Task: estimate the N12-SX result for the (010) surface of Ag2Zn2TeO6 (C2/m) (4.6 Å film).
Answer: computed bandgap 2.54 eV

Task: estimate the GGA-PBEsol result for a N-for-O substitution (N_O) in double perovskite Ba2CoWO6 (N doping level: 8.33%).
Answer: unit-cell edge length a 7.995 Å, average nearest-neighbor distance at the 2-coordinate dopant site 1.868 Å and relative variation of the volume per atom -0.990 %

Task: estimate the HSEsol result for W4Cr9 (#166).
Answer: electronic density of states near the Fermi level (within about 0.4 eV) 0.683 states/eV per atom

Task: estimate the GGA-PBEsol result for Au7CuIn2Sb2 (Fmmm).
Answer: electronic density of states near the Fermi level (within about 0.4 eV) 0.379 states/eV per atom

Q: What does GAM give for the (101) facet of Ir5ZnAl4 (#123) (slab thickness = 11.7 Å) (remark: doubtful: it includes the strain energy of another functional's geometry)?
A: The E_surf is 3.24 J/m².

Task: estimate the MVS result for a (001) film of Mg2Pd4Sn3 (about 9 Å thick ({0001} on the underlying hexagonal axes), with Ga for the outermost Sn).
Answer: electronic density of states near the Fermi level (within about 0.2 eV) 0.431 states/eV per atom

Q: What does r²SCAN give for the (110) facet of Ba3ZnN2O (#123) (slab thickness = 5.7 Å)?
A: The ionisation energy is 2.14 eV.

Q: What does HSE12s give for the (110) surface of Co2Pt3 (I4/mmm) (7.6 Å film)?
A: The net magnetic moment μ is 1.22 μ_B/atom.

Q: What does GGA-PBEsol give for Mn substituting for Si (site 1 of 2) in α-Si3N4 (P31c) (1 in 24)?
A: The net spin magnetisation per cell is 3 μB and the maximum local spin moment is 2.328 μB.

Q: What does r²SCAN give for an Ag-for-Au substitution (Ag_Au) in AuCoS2 (#13) (substituted fraction x = 1/8)?
A: The substitution energy is -0.11 eV.

Task: estimate the MS1 result for a Mo-for-Ta substitution (Mo_Ta) in TaPd (#129) (substituted fraction x = 1/16).
Answer: electronic density of states near the Fermi level (within about 0.4 eV) 0.611 states/eV per atom

Task: estimate the GGA-PBEsol result for MgRh2In (#225).
Answer: electronic density of states near the Fermi level (within about 0.4 eV) 0.367 states/eV per atom

Task: estimate the r2SCAN+rVV10 result for Ti4Mo (#87).
Answer: volume 16.7 Å³/atom

Task: estimate the HSE06+D3 result for a 2D slab of PH4Br (#129) (2 layers thick).
Answer: electron affinity 3.03 eV

Task: estimate the HSE06 result for the (110) facet of baddeleyite-type TaNO (slab thickness = 3.5 Å).
Answer: electron affinity 3.52 eV

Q: What does LDA+U give for GdZnAsO (#129)?
A: The net magnetic moment μ is 1.75 μ_B/atom.